Compound  Space group  Case  Functional  Result
monoclinic NbS2Cl2  #12  -  HSE06+D3(BJ)  calculated E_g (direct) 2.436 eV
Pt3Al  Pm-3m  -1.2% biaxial strain in the (001) plane  WC  calculated bandgap energy 0.00 eV
Mg2Al  P63/mmc  -  RPA@r2SCAN  formation energy per atom 0.03 eV atom⁻¹
tetragonal Pd2AgAl  #123  -  r²SCAN  formation energy per atom -0.63 eV atom⁻¹